DFT results

NiAs-type TiS was studied in HSE06, where its minimum optical phonon frequency ω_min at the Γ point (imaginary modes negative) equals 259.8 cm^-1.
RuIrCu (space group P4/nmm) was studied in PBEsol, where its minimum optical phonon frequency ω_min at the Γ point (imaginary modes negative) equals 81.43 cm^-1, its ρph(300 K) in the ab plane equals 12.19 μΩ·cm, its phonon-limited resistivity along the c axis at 300 K equals 22.15 μΩ·cm, its λep equals 0.502 and its electron mean free path at 300 K equals 5.907 nm.
rhombohedral GaSb3Se4Te2 (space group R3m) (+1.6% (0001) biaxial strain, out-of-plane dimension fixed) was studied in rVV10, where its minimum optical phonon frequency ω_min at the Γ point (imaginary modes negative) equals -36.62 cm^-1.
tetragonal ZnMgGe2As4 (space group I-4) was studied in r²SCAN, where its minimum optical phonon frequency ω_min at the Γ point (imaginary modes negative) equals 72.82 cm^-1.
tetragonal ZnCaPN (space group P4/nmm) was studied in PBEsol, where its minimum optical phonon frequency ω_min at the Γ point (imaginary modes negative) equals -138.4 cm^-1.
Ti3ZnC (space group P63/mmc) was studied in PET-OMat-S (machine-learned potential), where its minimum optical phonon frequency ω_min at the Γ point (imaginary modes negative) equals 108.6 cm^-1.
Pb3GeO (space group Imma) was studied in HSE06, where its minimum optical phonon frequency ω_min at the Γ point (imaginary modes negative) equals -151.8 cm^-1.
fergusonite LaNbO4 (space group C2/c) was studied in PBEsol, where its minimum optical phonon frequency ω_min at the Γ point (imaginary modes negative) equals 111.3 cm^-1, its κl,avg (300 K) equals 3.357 W/(m K) and its κl,avg (300 K, no isotope scattering) equals 3.358 W/(m K).